Simulation summary

Formula; Symmetry; Case; Functional; Remark; Result
Mg3NiO4; Pm-3m; -; HSE06; "not the ground state; doubtful"; magnetic moment per atom 0.25 Bohr magnetons per atom
monoclinic AlCl3; C2/m, No. 12; sheet, layer count 4; r2SCAN+rVV10; -; EA 2.20 eV
tetragonal ZrHfSi2O8; I-4m2, No. 119; neutral O interstitial, 36-atom supercell; HSE06@PBE; -; "calculated widest DOS gap near the Fermi level EF 6.184 eV; calculated HOMO-LUMO energy gap ΔEHL 6.184 eV"
Zr2Nb3Si2N3; Cm; -; LDA; -; average DOS within approximately ±0.4 eV of the Fermi level 0.464 states/eV per atom